With r2SCAN+rVV10, we obtain for isolated Ru(ads) on biaxially strained Cu(111) (ε = −1.5%, compressive) a distance to the nearest Cu atom (at the easiest hop's saddle) of 2.41 Å, a height above the clean surface's outermost atom (at the easiest hop's saddle) of 1.91 Å, a Bader charge (at the easiest hop's saddle) of 0.12 e and a magnitude of its Hirshfeld spin moment (at the easiest hop's saddle) of 2.61 μB.